Computed values

When monoclinic Ga2Ba2SiO7 (No. 4) is calculated with r2SCAN meta-GGA, the highest polar longitudinal optical phonon frequency is 1021 cm⁻¹.